When CuCrSnSe4 (space group Imma) is calculated with PET-OMat-S (machine-learned potential), the ΔHf is -0.41 eV/atom.

We ran DFT (LDA) on Ag2Cu4AsPS8 (space group Pm) (remark: doubtful: it includes the strain energy of another functional's geometry) and found that its ΔHf is -0.26 eV/atom.

We ran DFT (r2SCAN) on ordered CsI0.5Br1.5 (space group Cm) and found that its ΔHf is -1.52 eV/atom.

When TaTiWMo5 (space group P4_2/mmc) is calculated with DFT-PBEsol, the ΔHf is -0.13 eV/atom.

When Au3Zn5Cu3 (space group Cm) is calculated with hybrid DFT (HSE06), the ΔHf is -0.20 eV/atom.

We ran BLYP on LaNi2Zn5 (space group Immm) (remark: doubtful: it includes the strain energy of another functional's geometry) and found that its ΔHf is -0.33 eV/atom.

When RuCo2Rh3Al6 (space group Pmm2) is calculated with MACE-MPA-0 (machine-learned potential), the ΔHf is -0.87 eV/atom.

When Pb4Si4Ge3C5 (space group Imm2) is calculated with hybrid DFT (HSE06) (remark: doubtful: it includes the strain energy of another functional's geometry), the ΔHf is 0.65 eV/atom.